ScNb3 (space group P2/m) (under uniaxial strain of -3% in the [100] direction, other dimensions fixed) was studied in GGA-PBEsol (remark: doubtful), where its energy relative to the unstrained cell equals 8.815 meV/atom.
Within GGA-PBEsol, Mo3Ti4N7 (space group C2/m) (in the Zr3Ti4N7 lattice) is found to have a density of states within about 0.4 eV of the Fermi level of 0.441 states/eV per atom.
Within HSE06@PBE, InAlO3 (space group C2/m) is found to have a calculated band gap of 3.58 eV.
CuAu-ordered GaAlN2 was studied in PBE+D3(BJ), where its calculated smallest direct gap equals 2.663 eV.
Mn2PF (space group Pm) was studied in HSE, where its calculated band gap equals 0.00 eV.
PdSb2 (space group C2/c) ((001) plane strained biaxially by -2.4%) was studied in GGA-PBEsol, where its energy relative to the unstrained cell equals 9.829 meV/atom and its mean in-plane stress, positive in tension equals -2.682 GPa.
RuIr (space group P-6m2) was studied in GGA-PBE, where its lowest optical phonon at the zone centre (negative if imaginary) equals 161.5 cm⁻¹.
Within GGA-PBEsol, InAlAsSb (space group Pm) (uniaxially strained by +0.75% along [100]) is found to have a volume of 28.7 Å³ per atom.